DFT results

Ru at the Σ5 (210)[001] symmetric tilt grain boundary in fcc Ir, substituting for Ir, 6.05 solute atoms per nm² / r2SCAN + Landauer transport (remark: this method missed its lab check on pure metals' clean boundaries; the solute hardly binds there; the solute's site lies off the boundary plane; may not be converged) / ΔγGB (specific resistance change from the clean GB): 0.122 fΩ m² / RA: 0.578 fΩ m² / average reflection probability R: 54.3 % / ballistic Landauer conductance per unit area: 0.9386 ×10¹⁵ S/m²
reactant complex for gas-phase oxidative addition of SiH₂Cl₂ to IrCl(CO)₂ to give Ir(SiH₂Cl)Cl₂(CO)₂, singlet state / ωB97M-V//ωB97X-D3(BJ) (remark: not checked against measurements) / H − H(separated reactants) at 298 K: -73.6 kJ mol⁻¹
4H-SiC, O–vacancy defect pair (O_C–V_Si), 4H polytype, charge -1, spin 1/2, on the hexagonal site of C and the quasi-cubic site of Si, about C1 symmetry, nucleus: Si with 4 C at 1.84 to 1.90 Å, 1.84 Å from the atom with the most spin / hybrid DFT (HSE06) / atomic spin population (Voronoi partitioning): 0.015 electrons / s-projected spin magnetization within the atom's PAW sphere: -0.003 electrons / p-orbital spin population in the atom's PAW sphere: -0.007 electrons / atomic d spin population ρd (PAW sphere): 0.013 electrons
aqueous conversion of [Sn(HPO4)(H2O)3] (distorted seesaw, singlet, ligand bound by 1 phosphoryl O, protonated at phosphoryl O) to [Sn(H2PO4)(OH)(H2O)2] (seesaw, singlet, ligand bound by 1 phosphoryl O, protonated at phosphoryl O ×2), balanced by liquid water; ligand, in any protonation state: phosphate / r2SCAN-D4/SMD//B3LYP-D4 with no outer waters (remark: not checked against measurements) / standard Gibbs energy change (ΔG°, 25 °C): -2.1 kJ mol⁻¹
hydroxylated monoclinic HfO2(-111), with 2.3 terminal OH and 2.3 bridging OH per nm², surface Hf atom (bonded to 5 O, and to O of the adsorbate; 1.6 Å below the adsorbate-free surface's top heavy atom) beside intact adsorbed CF3COOH, coverage 0.76 per nm² / r2SCAN on r2SCAN+rVV10 geometries (remark: at best metastable, as a reacted form is lower; a bond of the surface opens) / Bader charge on Hf in the ground state: 2.67 e / Bader charge of Hf with the core hole (hole charge included): 2.83 e
clean Pt(111), one impact of a neutral 6.8 eV Xe atom, incidence angle 30° from the surface normal, impact parameters 1.38 and 1.69 Å to two top-layer Pt atoms, slab at 0 K, depth measured from the topmost host atom, positive inward / r2SCAN molecular dynamics (remark: one trajectory, not a mean) / ΔE_pot(t = 118.7 fs): 3.65 eV / ΔE_pot(t = 154.7 fs): 2.43 eV / ΔE_pot(t = 190.7 fs): 2.32 eV / ΔE_pot(t = 226.7 fs): 2.75 eV / ΔE_pot(t = 298.7 fs): 2.35 eV / ΔE_pot(t = 334.7 fs): 1.61 eV
TiN(111) with a full O layer on the sites of the next N layer and one third of the O terminated by H, versus amorphous SiO₂ (4.1 OH/nm²), initial uptake of dichlorobis(cyclopentadienyl)hafnium with no inhibitor, gas-phase precursor at a pressure of 10 Pa / transition-state theory on r2SCAN+rVV10 (no better than guessing on published processes) (remark: this method missed its lab check on sticking probabilities; first steps on ideal surfaces, not a film's selectivity; one patch of a glass that a learned potential made; the reference surface relaxed to a lower form; the slab has a lower form; this approach missed its lab check on selectivity; uptake on SiO2 may be too low; uptake on oxidised TiN may be too low) / orders of magnitude in uptake-rate ratio, oxidized TiN over SiO₂, at 250 °C: -7.9 / orders of magnitude in uptake-rate ratio, oxidized TiN over SiO₂, at 350 °C: -6.5
hexagonal AlN (layered, sheets fixed flat) with an average Sc cation-site occupancy of 41.7% and the dopants limited to every second layer perpendicular to c, fully relaxed Al₂₈Sc₂₀N₄₈ supercell / HSE06 on r2SCAN+rVV10 geometries (remark: this method missed its lab check) / theoretical bandgap energy (counting any defect levels): 3.22 eV
NiAl (Pm3̄m), uniaxial strain ⊥ (100), zero transverse strain / DFT (PBEsol) / true tensile stress at 18% strain: 22.9 GPa
aqueous [In(C2O4)(OH)(H2O)3], octahedral, singlet, ligand bound by 2 carboxyl O; ligand, in any protonation state: oxalate / B3LYP-D4/C-PCM with no outer waters / shortest In–ligand bond distance among the carboxyl O donors: 2.166 Å / largest distance from In to a coordinated carboxyl O atom: 2.181 Å / In–OH distance: 2.046 Å / shortest indium–water bond length: 2.271 Å / greatest indium–oxygen bond length to an aqua ligand: 2.288 Å
amorphous InGaZnO₄ with 6.9 OH groups/nm², surface Zn atom (bonded to 3 O, and to F of the adsorbate; 1.4 Å below the adsorbate-free surface's top heavy atom) beside reacted NF3 (split into FNO (with O from the slab, with no bond to the surface), F (on Ga and Zn) and F (on Ga)), adsorbed at an areal density of 0.86/nm² / PBEsol ΔSCF on r2SCAN+rVV10 geometries (remark: its lab check passed, but had no case like this; one small patch, and a learned potential made the glass; the surface is metastable, as it has a lower form; its calibration, in a metal, may not carry over; other products may be lower) / EB(Zn 2p3/2) (adsorbate-free surface E_vac = 0, calibrated to one experimental line): 1026.46 eV
Mo (Im3̄m), interstitial N paired with interstitial O, 108-atom host supercell, solutes separated by 2.52 Å, 2 host atoms adjacent to both, 6 molybdenum atoms around N and 4 around O / RPBE on rescaled r2SCAN geometries (remark: not checked against measurements; the interaction reaches far, so further shells and periodic images may matter) / binding energy (positive for attraction): 0.558 eV
elementary step AlCl₃* + * → AlCl₂* + Cl* on θ-CuAl₂(001) with Al termination / RPBE//rev-vdW-DF2 (remark: this method puts whole depositions too far uphill) / ΔE of reaction with adsorbates at infinite separation: 0.00 eV
clean, 2×1-reconstructed (001) face of silicon, band of the umbrella of CH3 bonded to Si (one mode per cell) at the reacting site after the step SiH3CH3(g) → SiH2CH3* + H* (at the two atoms of one dimer (bare Si and bare Si)), lateral cell size 2.4 nm² / DFT (PBEsol) (remark: not checked against measurements; the product may have lower forms) / IR intensity per cell with the field normal to the surface: 2.2 km/mol
amorphous SiO₂ with 4.1 OH/nm², reaction [C4H9O3P]H* + Hf(NEtMe)4 → [C4H9O3P]Hf(NEtMe)3* + HNEtMe (Hf(NEtMe)4 = tetrakis(ethylmethylamido)hafnium) at a full inhibitor layer of butylphosphonic acid (bound by BuPO3H2 + OH* → PC4H10O3* + H2O; 3.4 per nm²), at a gas pressure of 10 Pa, in a 1.45 nm² simulation cell / transition-state theory on HSE06-D3(BJ)//r2SCAN+rVV10 (remark: not checked against measurements; a chelated product may be lower; from a constrained structure, not a true saddle; one patch of a glass that a learned potential made; the slab has a lower form; the top may be a constrained point on the way into the layer; with estimated vibrations) / log10 of the backward rate constant (s⁻¹) at 250 °C: -1.8
TaN (P6̄2m), one F atom captured by the N monovacancy, F coordinated by 5 Ta / DFT (r2SCAN) (remark: rough, from a coarse k-mesh) / trace of the relaxation volume tensor: 3.8 Å^3
Si-doped monoclinic HfO₂ (P21/c) with 6.25% of cation sites substituted, in-plane cell vectors of the polar phase's (001) plane scaled by +3% biaxial strain, own orientation of lowest energy, one special quasi-random Hf₃₀Si₂O₆₄ cell / r2SCAN+rVV10 / Z*(Si), mean: 4.04 e / Z*(Hf), mean: 5.08 e / Z*(O), mean: -2.51 e
Ru(PF₃)₂* → Ru(PF₃)* + PF₃* on Ru(0001) / rev-vdW-DF2 (remark: this method missed its lab check; an earlier saddle may be higher) / reaction barrier measured from the adsorbed reactant: 0.39 eV
aqueous binding of SO₄²⁻ to [Pb(H₂O)₆]²⁺ yielding [Pb(SO₄)(H₂O)₃] + 3 H₂O, ligand, in any protonation state: sulfate / PBE0-D3(BJ)/SMD//B3LYP-D4 with 12 explicit outer waters (remark: the same calculation in ωB97M-V/SMD missed its lab check; the method's mean absolute error on like measurements is 2.2 log units) / log10 of the complex formation constant at 25 °C: 4.6
scission of surface-bound CHCHCHCCH into surface-bound CHCHCHC and CH on the Co/Si termination of CoSi(100) / r2SCAN+rVV10//rev-vdW-DF2 (remark: not checked against measurements; the slab's lower magnetic state isn't used) / ΔE of reaction with adsorbates at infinite separation: -0.32 eV
gaseous Ru(PMe3), name: (trimethylphosphine)ruthenium / binary-encounter-Bethe (BEB) theory on Hartree-Fock orbitals with an ωB97M-V threshold (remark: not checked against measurements; Hartree-Fock's electronic state may differ from DFT's) / peak total electron-impact ionisation cross-section: 17.8 Å² / electron ionization (EI) cross-section peak energy: 68 eV
amorphous In-Zn oxide (In:Zn = 2:1), In atom (neighbours O at 2.08, 2.15, 2.18, 2.22, 2.29 and 2.34 Å; nearest metal In at 3.23 Å; 3.3 Å from the defect) at an O vacancy (charge +2; the missing O was bonded to 3 In and 1 Zn; nearest metals Zn at 1.9 Å, In at 2.1 Å, In at 2.4 Å, In at 2.9 Å and In at 3.3 Å) / DFT (r2SCAN) (remark: not checked against measurements; a learned potential made the glass; includes a lasting rearrangement of the glass; without the cell's charged background, about 0.2 eV higher per unit of positive charge; with the core hole its sign may differ) / In 1s binding energy shift in the initial-state approximation, relative to the In mean in the pristine film: 0.42 eV / initial-state chemical shift of the In 1s XPS binding energy from the same atom's defect-free value: 0.38 eV
atomic Cl adlayer on Si-terminated tetragonal WSi₂(112), simulation cell of 1.24 nm² in the surface plane / optB88-vdW//rev-vdW-DF2 (remark: not checked against measurements; the surface itself rearranges; lies above a mixture of thinner and denser layers in rev-vdW-DF2; may be far too high, as forms that rebuild the surface were set aside) / ΔEf per adsorbate at 11.3 nm^-2 vs. Cl₂(g), mean: -1.65 eV
amorphous multicomponent oxide with In, Ga and Zn cations in a mole ratio of 4:2:3, O atom (bonded to 1 In, 1 Ga and 2 Zn; 3.03 Å from the defect) at interstitial H (charge -1; as H on metal; nearest metals Ga at 1.6 Å, Zn at 2.0 Å, In at 2.7 Å, Zn at 3.0 Å and Zn at 3.3 Å) / DFT (r2SCAN) (remark: not checked against measurements; a learned potential made the glass; usually not the lowest form at this charge; without the cell's charged background, about 0.2 eV higher per unit of positive charge; with the core hole its sign may differ) / O 1s binding energy shift in the initial-state approximation, relative to the O mean in the pristine film: 0.03 eV / initial-state chemical shift of the O 1s XPS binding energy from the same atom's defect-free value: -0.06 eV
clean Cu(111), reaction Hf(OtBu)4 → C16H35HfO4* + H* (by C-H scission; Hf(OtBu)4 = tetrakis(tert-butoxo)hafnium) at a full inhibitor layer of ethanol (bound by EtOH → C2H5O* + ½ H2; 4.7 per nm²), at a gas pressure of 10 Pa, in a 1.48 nm² simulation cell / transition-state theory on optB88-vdW//r2SCAN+rVV10 (remark: not checked against measurements; an unconfirmed saddle; the inhibitors move aside, over an unknown barrier; with estimated vibrations) / Arrhenius activation energy at 250 °C, relative to the adsorbed state: 1.70 eV / log10 of the rate constant from the adsorbed state in s⁻¹ at 250 °C: -4.8 / log10 of the backward rate constant (s⁻¹) at 250 °C: 8.7 / log10 of the reaction probability at 250 °C: -14.8
O–Sr pair (neutral atoms, isolated), stationary Sr atom bombarded by O at the stated lab energy, classical treatment, repulsive wall only, lowest state found / scalar-relativistic r2SCAN (remark: not checked against measurements) / nuclear stopping cross section at 118 eV: 80.7 eV Å² / nuclear stopping cross section at 355 eV: 148 eV Å² / nuclear stopping cross section at 1183 eV: 238 eV Å² / nuclear stopping cross section at 3548 eV: 316 eV Å²
rutile SnO₂ (P4₂/mnm), Si replacing Sn, charge +1, spin 1/2, about C2v symmetry, nucleus: Sn with 6 O at 2.05 to 2.14 Å, 4.13 Å from the atom with the most spin, mean of 4 alike / DD-PBE0 on HSE06 geometries (remark: the isotropic part lacks core polarization) / Fermi contact term of the ¹¹⁹Sn hyperfine interaction: 7.51 MHz / anisotropic ¹¹⁹Sn hyperfine coupling constant b (A∥ = a + 2b): -0.40 MHz
electron-impact fragmentation of InHI gas into the cation InH⁺ and the atomic anion I⁻ / r2SCAN-D4//ωB97X-D3(BJ) (remark: not checked against measurements) / thermodynamic threshold (T = 0 K): 6.72 eV
Sr-substituted Pbca HfO₂ (antipolar orthorhombic), Sr/(all cations) = 3.12%, compensating O vacancy site fraction = 1.56%, in-plane cell vectors of the polar phase's (001) plane scaled by -3% biaxial strain, own orientation of lowest energy, one special quasi-random Hf₃₁SrO₆₃ cell / HSE06 on r2SCAN+rVV10 geometries (remark: not checked against measurements) / energy difference from the polar Pca2_1 film, E − E_film(Pca2_1): -98.3 meV per formula unit
a free-standing (-111) film of 5 cation layers cut from monoclinic (P21/c) Hf0.5Zr0.5O2, Hf and Zr in alternate planes, in-plane lattice relaxed, with areas as cut, bare / r2SCAN+rVV10 (remark: not checked against measurements) / average surface M–O_2c bond length: 1.97 Å / Bader partial charge averaged over surface oxygen atoms bridging 2 cations: -1.21 e / average surface M–O_3c bond length: 2.13 Å / Bader partial charge averaged over surface oxygen atoms bridging 3 cations: -1.33 e / average surface M–O_4c bond length: 2.18 Å / Bader partial charge averaged over surface oxygen atoms bridging 4 cations: -1.36 e
Ir substituting for one Ti atom at a depth of 1.0 Å in Si-terminated C54 TiSi₂(111), axis convention a < b < c / r2SCAN+rVV10 on rescaled rev-vdW-DF2 geometries (remark: the same calculation in rev-vdW-DF2 missed its lab check on pure metals; the clean surface is partly reconstructed) / substitutional energy of Ir at the Ti site (μ_Ir and μ_Ti from the pure solids): -0.13 eV / energy of segregation from the corresponding site 4.7 Å deep to this site (negative if favorable): -1.16 eV
Si(001)-(2×1):H with one Ga atom immediately below the reaction site, which is itself not part of the H coverage, reaction Ge2H6(g) → GeH3* + GeH3* (dissociative adsorption) at the two atoms of one dimer (bare Si and bare Si), 2.36 nm² slab cell / RPBE//r2SCAN+rVV10 (remark: r2SCAN+rVV10 missed its lab check on barriers) / activation barrier relative to the adsorbed state: 0.54 eV / ΔETS with reactants at infinite separation as reference: 0.69 eV / effective energy barrier (largest climb from any state to any later state on the path): 0.69 eV